Si (Fd-3m), As on Si's site at the 90° Shockley partial, Burgers vector 1/6⟨112⟩, line along ⟨110⟩, glide plane (111), core structure: glide set, with the double-period reconstruction, one defect per 15.4 Å of line by r2SCAN → distance between arsenic and its closest atom in the bulk, charge +1 2.42 Å, Löwdin partial charge of As in the bulk for the +1 charge state 0.04 e